Computed values

Task: estimate the r2SCAN+rVV10 result for Pca2_1 HfO2:(Al,Ti) with 12.5% Al and 6.25% Ti on the cation sublattice and 3.12% charge-compensating V_O on the O sublattice (stress-free, one quasi-random Hf26Al4Ti2O62 cell) (remark: not checked against measurements; the polar phase is strongly distorted).
Answer: a-axis lattice constant 5.214 Å, cell parameter b 4.954 Å and c-axis lattice parameter 5.022 Å